AM05 predicts that Heusler GaIr$_2$Mn has a near-Fermi-level density of states (DOS, window half-width ≈ 0.2 eV) of 0.647 states/eV per atom, a ⟨v$_F$⟩ of 2.651 10⁵ m/s, a spin polarisation of the electronic states near the Fermi level of 93.77 % and a largest atomic spin magnetic moment of 3.314 Bohr magnetons.